{"compound": "In2BrI", "space_group": "Amm2, no. 38", "method": "HSE06 hybrid DFT", "calculated smallest direct gap [eV]": 1.388}
{"compound": "anti-PbCl2-type rubidium sulfide", "system": "(010) slab, t_film = 7.6 Å", "method": "PBE0@PBE", "calculated smallest direct gap [eV]": 2.977}
{"compound": "3C-SiC", "space_group": "F-43m", "system": "(110) surface, 10.8 Å film, hydrogen-capped", "experimental value": "bulk SiC (cubic, F-43m): smallest direct gap = 6.0 eV (300 K)", "method": "AM05", "calculated smallest direct gap [eV]": 1.787}
{"compound": "SnGeO4", "space_group": "P-421m", "system": "(100) surface, 4.6 Å film", "method": "PBE0@PBE", "calculated smallest direct gap [eV]": 5.105}
{"compound": "LiSbO2", "space_group": "P4mm", "system": "sheet, 2 layers", "method": "r2SCAN+rVV10", "calculated smallest direct gap [eV]": 2.620}
{"compound": "rutile tin dioxide", "space_group": "P4_2/mnm, no. 136", "system": "(100) slab, t_film = 12.1 Å", "experimental value": "bulk SnO2 (rutile, P42/mnm): band gap = 3.5 eV", "method": "HSE06@PBE", "calculated smallest direct gap [eV]": 2.865}
{"compound": "TlInSe2 (thallium indium diselenide)", "space_group": "I4/mcm, no. 140", "experimental value": "smallest direct gap = 1.36 eV (TlSe type, single crystal, forbidden direct transition, extrapolated to zero pressure, optical absorption)", "method": "r2SCAN+rVV10", "calculated smallest direct gap [eV]": 0.671}
{"compound": "rocksalt scandium nitride", "space_group": "Fm-3m, no. 225", "system": "(001) slab, t_film = 6.7 Å", "experimental value": "bulk ScN (rock-salt, Fm-3m): smallest direct gap = 2.1 eV", "method": "DFT (PBE)", "calculated smallest direct gap [eV]": 0.150}